DFT results

Q: What does ωB97M-V//r2SCAN+rVV10 give for the reaction O-H* + Hf(NO3)4 → O-Hf(NO3)3* + HNO3 on amorphous HfO2 film surface with an areal OH density of 6.7/nm² (1.19 nm² cell) (remark: r2SCAN+rVV10 missed its lab check on barriers; a lower, reacted state exists; one patch of a glass that a learned potential made)?
A: The activation barrier from the adsorbed state is 0.91 eV.

Task: estimate the optB88-vdW//r2SCAN+rVV10 result for the reaction Hthd → thd* + H* (by O-H scission, opening one of the surface's Si-O bonds; Hthd = 2,2,6,6-tetramethyl-3,5-heptanedione (enol)) on methylated amorphous SiO2 with 2.8 Si-CH3/nm² and 1.4 OH/nm² (model of SiOCH) (1.45 nm² cell) (remark: r2SCAN+rVV10 missed its lab check on barriers; one patch of a glass that a learned potential made; the slab may have a lower form).
Answer: activation barrier from the adsorbed state 1.75 eV and TS energy relative to separated reactants 0.39 eV

Task: estimate the HSE06-D3(BJ)//r2SCAN+rVV10 result for the etch step (*Ge)2GeCl2 → the surface without it + GeCl2(g) (GeCl2 leaving; once the site has reacted with 1 Cl2) on Si0.5Ge0.5(100) 2×1 with a single Cl bonded to each dimer atom (at a site where one Ge atom starts bonded to Cl at 2.14, Cl at 2.25, Ge at 2.43, Ge at 2.53 Å, 1.22 nm² cell) (remark: r2SCAN+rVV10 missed its lab check on barriers; a lower path may exist; includes the strain of a crowded layer; one random arrangement of the alloy).
Answer: reaction barrier with respect to the path's starting point 0.93 eV, reverse reaction barrier with an intermediate as the initial state 0.83 eV and overall activation barrier including product desorption (maximum energy increase from any state to a subsequent one) 1.10 eV

Q: What does r2SCAN+rVV10 give for the reaction SiH3CH3(g) → SiH2CH3* + H* (dissociative adsorption) at the two atoms of one dimer (bare Si and bare Si) on otherwise Cl-covered Si(001)-2×1 (2.36 nm² cell) (remark: this method missed its lab check on barriers)?
A: The activation energy from the adsorbed state is 0.30 eV, the transition state energy with respect to the isolated reactants is -0.48 eV and the activation energy of the reverse reaction is 2.03 eV.

Q: What does rev-vdW-DF2//r2SCAN+rVV10 give for the reaction IMe → C5H8N2* (in which its C bonds to the surface's N; IMe = 1,3-dimethylimidazol-2-ylidene) on clean TiN(100) (1.16 nm² cell) (remark: r2SCAN+rVV10 missed its lab check on barriers)?
A: The activation barrier from the adsorbed state is 0.85 eV and the TS energy relative to separated reactants is -0.56 eV.

Q: What does r2SCAN+rVV10 give for the etch step *Ga + *OH + HF(g) + H2O(g) → *Ga-F + H2O(g) + H2O(g) (HF turning OH into H2O, with H2O as the proton's relay) on (0001)-oriented GaN whose top Ga sites are 75% OH-covered and otherwise H2O-covered (1.05 nm² cell) (remark: not checked against measurements; a barrierless path may exist; a lower path may exist; other bonds change too; the polar slab has an unscreened field; the surface is metastable, as it has a lower form)?
A: The activation energy from the adsorbed state is 0.49 eV and the overall activation barrier including product desorption (maximum energy increase from any state to a subsequent one) is 1.18 eV.

Q: What does rev-vdW-DF2//r2SCAN+rVV10 give for the reaction O-H* + CoCp2 → O-Co(C5H5)* + CpH (CoCp2 = bis(cyclopentadienyl)cobalt) on amorphous Al2O3 film surface with an areal OH density of 7.2/nm² (1.11 nm² cell) (remark: r2SCAN+rVV10 missed its lab check on barriers; a spin crossing wasn't calculated; one patch of a glass that a learned potential made; the slab has a lower form)?
A: The activation barrier from the adsorbed state is 1.34 eV and the TS energy relative to separated reactants is 0.57 eV.

Task: estimate the HSE06-D3(BJ)//r2SCAN+rVV10 result for the reaction SiH2Cl2(g) → SiHCl2* + H* (dissociative adsorption) at the two atoms of one dimer (bare Ge and bare Ge) on clean strained Ge(001)-(2×1), ε∥ = −3.0% (2.41 nm² cell) (remark: r2SCAN+rVV10 missed its lab check on barriers).
Answer: activation energy from the adsorbed state 0.65 eV, transition state energy with respect to the isolated reactants 0.06 eV, activation energy of the reverse reaction 1.97 eV and overall activation energy, largest rise from any state to a later one 0.65 eV

Q: What does HSE06-D3(BJ)//r2SCAN+rVV10 with a ωB97M-V cluster correction give for the etch step (*N)2(*NH)Si(OCH3) + HF(g) + H2O(g) → (*N)2(*NH)SiF + CH3OH(g) + H2O(g) (HF replacing OCH3, with H2O as the proton's relay) on NH2/NH-terminated β-Si3N4(0001) (6.0 NH2/nm², 6.0 NH/nm²) (1.50 nm² cell) (remark: r2SCAN+rVV10 missed its lab check on barriers; a lower path may exist)?
A: The activation energy from the adsorbed state is 1.71 eV, the barrier height relative to the separated reactants is 0.51 eV and the reverse barrier from the adsorbed products is 1.81 eV.

Q: What does r2SCAN+rVV10 give for the reaction SiHCl(g) → SiHCl* (addition to dangling bonds; one Si atom bonds to the bare site) at a bare Si atom on otherwise H-saturated 4H-SiC(0001) (a neighbouring Si bears H, 0.98 nm² cell) (remark: this method missed its lab check on barriers; no saddle was found)?
A: The barrier height with respect to the start of the path is 0.00 eV.

Q: What does r2SCAN+rVV10 give for the reaction BuNH2 → C4H10N* + H* (by N-H scission; BuNH2 = butylamine) on clean Cu(111) (0.88 nm² cell) (remark: this method missed its lab check on barriers)?
A: The activation barrier from the adsorbed state is 1.63 eV and the TS energy relative to separated reactants is 0.40 eV.